## Bi on Te's site in free-standing monolayer 2H-MoTe2
rev-vdW-DF2 results
remark: not checked against measurements
formation energy when neutral (from solid Bi and solid Te): 1.45 eV

## Ta_Mo point defect in suspended monolayer 2H-MoSe2
HSE06 results
remark: not checked against measurements
formation energy when neutral (from bcc Ta and bcc Mo): -0.33 eV

## interstitial Si inside the layer in free-standing monolayer 2H-WS2
HSE06 results
remark: the same atoms are lower as another defect; not checked against measurements
formation energy when neutral (from diamond-structure Si): 5.17 eV

## P-for-Se substitution in a suspended 2H Janus MoSSe monolayer
r2SCAN+rVV10 results
remark: not checked against measurements
formation energy when neutral (from black P and solid Se): 1.54 eV

## Nb_Se point defect in suspended monolayer 2H-WSe2
rev-vdW-DF2 results
remark: not checked against measurements
formation energy when neutral (from bcc Nb and solid Se): 4.29 eV

## V_Se defect in a suspended 1T-ZrSe2 monolayer
r2SCAN+rVV10 results
remark: depends on the cell's size; not checked against measurements
formation energy when neutral (from solid Se): 2.80 eV
formation energy when neutral (Zr-rich): 0.55 eV
formation energy when neutral (Se-rich): 2.80 eV

## Ir on Pt's site in free-standing monolayer 1T-PtS2
r2SCAN+rVV10 results
remark: a lower bound, as the guest's own compounds aren't counted; not checked against measurements
formation energy when neutral (Pt-rich, with Ir from fcc Ir): 0.71 eV
formation energy when neutral (S-rich, with Ir from fcc Ir): -0.39 eV

## selenium-doped penta-PdSe2 monolayer, selenium on the palladium site, free-standing
HSE06 results
remark: a hybrid suits the metal reservoir poorly; not checked against measurements
formation energy when neutral (from solid Se and fcc Pd): 1.88 eV
formation energy when neutral (Se-rich): 0.57 eV
formation energy when neutral (Pd-rich): 2.53 eV

## intralayer Hf interstitial in free-standing monolayer 1T-HfSe2
r2SCAN+rVV10 results
remark: depends on the cell's size; the same atoms are lower as another defect; not checked against measurements
formation energy when neutral (from hcp Hf): 2.25 eV
formation energy when neutral (Hf-rich): 2.25 eV
formation energy when neutral (Se-rich): 6.65 eV

## V_S defect in a suspended 1T-ZrS2 monolayer
rev-vdW-DF2 results
remark: depends on the cell's size; not checked against measurements
formation energy when neutral (from α-S): 2.78 eV
formation energy when neutral (Zr-rich): 0.43 eV
formation energy when neutral (S-rich): 2.78 eV

## In on Ga's site in free-standing monolayer GaSe
HSE06 results
remark: a lower bound, as the guest's own compounds aren't counted; not checked against measurements
formation energy when neutral (Ga-rich, with In from solid In): 0.24 eV
formation energy when neutral (Se-rich, with In from solid In): -1.18 eV

## free-standing GaTe monolayer with P at the Te site
rev-vdW-DF2 results
remark: not checked against measurements
formation energy when neutral (from black P and solid Te): 1.05 eV

## an adatom of K on free-standing monolayer 1T-PtSe2
rev-vdW-DF2 results
remark: depends on the cell's size; a carrier spreads over the cell; not checked against measurements
formation energy when neutral (from bcc K): -1.13 eV

## S_Se in free-standing monolayer 1T-SnSe2
r2SCAN+rVV10 results
remark: not checked against measurements
formation energy when neutral (from α-S and solid Se): -0.11 eV

## an adatom of Cl on free-standing monolayer 2H-MoS2
r2SCAN+rVV10 results
remark: not checked against measurements
formation energy when neutral (from Cl2 gas): 0.46 eV

## Se on N's site in free-standing monolayer h-BN
r2SCAN+rVV10 results
remark: depends on the cell's size; a lower bound, as the guest's own compounds aren't counted; not checked against measurements
formation energy when neutral (B-rich, with Se from solid Se): 3.06 eV
formation energy when neutral (N-rich, with Se from solid Se): 5.75 eV

## free-standing SnO monolayer with Zn at the Sn site
r2SCAN+rVV10 results
remark: a lower bound, as the guest's own compounds aren't counted; not checked against measurements
formation energy when neutral (Sn-rich, with Zn from hcp Zn): 0.33 eV
formation energy when neutral (O-rich, with Zn from hcp Zn): -2.30 eV

## platinum-doped penta-PdS2 monolayer, platinum on the palladium site, free-standing
HSE06 results
remark: a hybrid suits the metal reservoir poorly; not checked against measurements
formation energy when neutral (from fcc Pt and fcc Pd): -0.15 eV

## CH at the S site of a free-standing CdI2-type (1T) HfS2 monolayer
rev-vdW-DF2 results
remark: depends on the cell's size; a carrier spreads over the cell; a lower bound, as the guest's own compounds aren't counted; not checked against measurements
formation energy when neutral (Hf-rich, with C from graphite and H from H2 gas): 1.27 eV
formation energy when neutral (S-rich, with C from graphite and H from H2 gas): 3.63 eV

## an adatom of Pt on free-standing monolayer 1T-SnS2
r2SCAN+rVV10 results
remark: not checked against measurements
formation energy when neutral (from fcc Pt): 1.09 eV

## O adsorbed on free-standing single-layer TiS3
HSE06 results
remark: the same atoms are lower as another defect; not checked against measurements
formation energy when neutral (from O2 gas): -0.17 eV

## Si on an inner site of N in free-standing monolayer WSi2N4
HSE06 results
remark: the same atoms are lower as another defect; not checked against measurements
formation energy when neutral (from diamond-structure Si and N2 gas): 7.35 eV

## Ga on S's site in free-standing monolayer GaS
r2SCAN+rVV10 results
remark: not checked against measurements
formation energy when neutral (from solid Ga and α-S): 3.96 eV
formation energy when neutral (Ga-rich): 2.49 eV
formation energy when neutral (S-rich): 5.42 eV

## Cl replacing one P atom in isolated phosphorene
r2SCAN+rVV10 results
remark: depends on the cell's size; not checked against measurements
formation energy when neutral (from Cl2 gas and black P): 0.34 eV
formation energy when neutral (with P from the monolayer itself and the rest from the elements): 0.44 eV

## As on Se's site in free-standing monolayer InSe
HSE06 results
remark: a lower bound, as the guest's own compounds aren't counted; not checked against measurements
formation energy when neutral (In-rich, with As from solid As): 0.61 eV
formation energy when neutral (Se-rich, with As from solid As): 1.90 eV